Al2 Br1 Cu1 Se3 (Cm) / r2SCAN meta-GGA / average distance from the Br site to its 2 nearest neighbors 2.429 Å
molybdenum tribromide (C2/m) / r2SCAN+rVV10 / average distance from the Br site to its 2 nearest neighbors 2.601 Å